{"formula": "ZrSeTe", "case": "sheet", "xc": "GGA-PBEsol", "electronic DOS in a window of about ±0.2 eV centered on the Fermi energy [states/eV per atom]": 0.271, "average in-plane Young's modulus of the sheet [N/m]": 46.26}
{"formula": "Mg2ScTa intermetallic", "sg": "Pmm2", "case": "+2.4% biaxial strain in the (001) plane", "xc": "LDA", "electronic DOS in a window of about ±0.2 eV centered on the Fermi energy [states/eV per atom]": 0.848, "strain energy [meV per atom]": 7.756, "mean in-plane normal stress in the tension-positive convention [GPa]": 2.938}
{"formula": "hexagonal Ni3N", "xc": "GGA-PBE", "electronic DOS in a window of about ±0.2 eV centered on the Fermi energy [states/eV per atom]": 0.598}
{"formula": "GeSi7", "sg": "R3", "xc": "r²SCAN", "electronic DOS in a window of about ±0.2 eV centered on the Fermi energy [states/eV per atom]": 0.052}
{"formula": "nickel mercury silicide Ni2HgSi", "sg": "P4/mmm", "case": "at 8 GPa", "xc": "GGA-PBE", "electronic DOS in a window of about ±0.2 eV centered on the Fermi energy [states/eV per atom]": 0.340, "average Fermi velocity [10⁵ m/s]": 6.316}
{"formula": "strontium hafnium ruthenium silicide SrHfRu4Si4", "sg": "C2/m", "case": "+1.6% biaxial strain in the (010) plane", "xc": "GGA-PBEsol", "electronic DOS in a window of about ±0.2 eV centered on the Fermi energy [states/eV per atom]": 0.509, "strain energy [meV per atom]": 6.283, "mean in-plane normal stress in the tension-positive convention [GPa]": 3.800}
{"formula": "PdPTe", "sg": "Cm", "case": "+1% uniaxial strain along [100]", "xc": "LDA", "electronic DOS in a window of about ±0.2 eV centered on the Fermi energy [states/eV per atom]": 0.416, "average Fermi velocity [10⁵ m/s]": 7.670, "strain energy [meV per atom]": 0.454, "uniaxial stress σ (positive in tension) [GPa]": 0.832}
{"formula": "MnCoNi6 intermetallic", "sg": "Pmm2", "xc": "GGA-PBE", "electronic DOS in a window of about ±0.2 eV centered on the Fermi energy [states/eV per atom]": 1.190, "degree of spin polarisation around EF [%]": -63.60, "max. atomic spin moment ms [μ_B]": 3.226}
{"formula": "MoCo9 intermetallic", "sg": "P-6m2", "case": "-0.8% biaxial strain in the (0001) plane", "xc": "GGA-PBEsol", "electronic DOS in a window of about ±0.2 eV centered on the Fermi energy [states/eV per atom]": 0.935, "degree of spin polarisation around EF [%]": -41.21, "max. atomic spin moment ms [μ_B]": 1.645, "strain energy [meV per atom]": 2.082, "mean in-plane normal stress in the tension-positive convention [GPa]": -3.854}
{"formula": "beta-Ti3Au", "sg": "Pm-3n", "xc": "GGA-PBEsol", "electronic DOS in a window of about ±0.2 eV centered on the Fermi energy [states/eV per atom]": 0.940}
{"formula": "ZrAgTeSe", "sg": "R3m", "case": "at 6 GPa", "xc": "GGA-PBEsol", "electronic DOS in a window of about ±0.2 eV centered on the Fermi energy [states/eV per atom]": 0.571, "average Fermi velocity [10⁵ m/s]": 4.383}
{"formula": "NaTl intermetallic", "sg": "Fd-3m", "xc": "MS2", "electronic DOS in a window of about ±0.2 eV centered on the Fermi energy [states/eV per atom]": 0.367, "average Fermi velocity [10⁵ m/s]": 6.760}
{"formula": "HfZr2TiN4", "sg": "P2/m", "xc": "WC", "electronic DOS in a window of about ±0.2 eV centered on the Fermi energy [states/eV per atom]": 0.385}
{"formula": "palladium platinum nickel germanide Pd3Pt2NiGe3", "sg": "Pm", "xc": "r²SCAN", "electronic DOS in a window of about ±0.2 eV centered on the Fermi energy [states/eV per atom]": 0.229}
{"formula": "HfSi3C3Sn", "sg": "Cm", "xc": "GGA-PBE", "electronic DOS in a window of about ±0.2 eV centered on the Fermi energy [states/eV per atom]": 0.258}
{"formula": "cadmium bismuth chloride Cd2BiCl", "sg": "P-6m2", "xc": "WC", "electronic DOS in a window of about ±0.2 eV centered on the Fermi energy [states/eV per atom]": 0.271, "average Fermi velocity [10⁵ m/s]": 4.812}
{"formula": "LiIn intermetallic", "sg": "P4/mmm", "xc": "GGA-PBEsol", "electronic DOS in a window of about ±0.2 eV centered on the Fermi energy [states/eV per atom]": 0.288, "average Fermi velocity [10⁵ m/s]": 11.91}
{"formula": "Y2CrN2O2", "sg": "P-6m2", "case": "at 3 GPa", "xc": "GGA-PBEsol", "electronic DOS in a window of about ±0.2 eV centered on the Fermi energy [states/eV per atom]": 0.127, "degree of spin polarisation around EF [%]": 11.14, "max. atomic spin moment ms [μ_B]": 1.585}
{"formula": "barium calcium chromium oxide BaCaCr2O6", "sg": "P4/mmm", "xc": "GGA-PBEsol", "remark": "not the ground state", "electronic DOS in a window of about ±0.2 eV centered on the Fermi energy [states/eV per atom]": 0.713, "degree of spin polarisation around EF [%]": 83.78, "max. atomic spin moment ms [μ_B]": 1.755}
{"formula": "Cu2NiAl intermetallic", "sg": "Fm-3m", "case": "on the lattice of Cu2NiSn", "xc": "optB88-vdW", "electronic DOS in a window of about ±0.2 eV centered on the Fermi energy [states/eV per atom]": 0.481, "average Fermi velocity [10⁵ m/s]": 7.270, "max. atomic spin moment ms [μ_B]": 0.000}
{"formula": "Ti3Ni3Al2 intermetallic", "sg": "Pm", "case": "+2% biaxial strain in the (001) plane", "xc": "r2SCAN+rVV10", "electronic DOS in a window of about ±0.2 eV centered on the Fermi energy [states/eV per atom]": 0.894}
{"formula": "zirconium sulfide ZrS2", "sg": "Fm-3m", "xc": "LDA (VWN)", "remark": "doubtful", "electronic DOS in a window of about ±0.2 eV centered on the Fermi energy [states/eV per atom]": 0.223}
{"formula": "CoAl3 intermetallic", "sg": "P4/mmm", "xc": "WC", "electronic DOS in a window of about ±0.2 eV centered on the Fermi energy [states/eV per atom]": 0.461, "average Fermi velocity [10⁵ m/s]": 5.760}
{"formula": "Ta2NbWMo2", "sg": "Cmm2", "case": "+1% biaxial strain in the (100) plane, other dimensions held", "xc": "r²SCAN", "electronic DOS in a window of about ±0.2 eV centered on the Fermi energy [states/eV per atom]": 0.707, "strain energy [meV per atom]": 5.690, "mean in-plane normal stress in the tension-positive convention [GPa]": 5.244}
{"formula": "FeCo3 intermetallic", "sg": "P4/mmm", "case": "+2% biaxial strain in the (100) plane, other dimensions held", "xc": "AM05", "electronic DOS in a window of about ±0.2 eV centered on the Fermi energy [states/eV per atom]": 1.135, "average Fermi velocity [10⁵ m/s]": 2.907, "degree of spin polarisation around EF [%]": -71.57, "max. atomic spin moment ms [μ_B]": 2.638}
{"formula": "Ni3Sn2Bi2 intermetallic", "sg": "Cm", "case": "at 9 GPa", "xc": "r²SCAN", "electronic DOS in a window of about ±0.2 eV centered on the Fermi energy [states/eV per atom]": 0.378}
{"formula": "barium titanium niobium oxide Ba2TiNbO6", "sg": "Fm-3m", "xc": "LDA", "electronic DOS in a window of about ±0.2 eV centered on the Fermi energy [states/eV per atom]": 0.203}
{"formula": "rock-salt LuS", "case": "-1% biaxial strain in the (110) plane", "xc": "GGA-PBEsol", "remark": "doubtful: the k-mesh, or the interpolation on it, may be too coarse", "electronic DOS in a window of about ±0.2 eV centered on the Fermi energy [states/eV per atom]": 0.396, "average Fermi velocity [10⁵ m/s]": 9.553}
{"formula": "AgCuNiSn intermetallic", "sg": "F-43m", "case": "+1.5% biaxial strain in the (001) plane", "xc": "PW91", "electronic DOS in a window of about ±0.2 eV centered on the Fermi energy [states/eV per atom]": 0.416, "average Fermi velocity [10⁵ m/s]": 8.065, "strain energy [meV per atom]": 0.819, "mean in-plane normal stress in the tension-positive convention [GPa]": 0.622}
{"formula": "ScTaPd6", "sg": "P4/mmm", "case": "+3% uniaxial strain along [001]", "xc": "PW91", "remark": "doubtful", "electronic DOS in a window of about ±0.2 eV centered on the Fermi energy [states/eV per atom]": 0.236}
{"formula": "NaCl-type CuO", "xc": "GGA-PBEsol", "electronic DOS in a window of about ±0.2 eV centered on the Fermi energy [states/eV per atom]": 0.718, "average Fermi velocity [10⁵ m/s]": 4.721, "structural energy difference relative to the P42/mmc form [meV per atom]": 128.5}
{"formula": "In4NSb3", "sg": "P-4m2", "xc": "LDA", "electronic DOS in a window of about ±0.2 eV centered on the Fermi energy [states/eV per atom]": 0.206}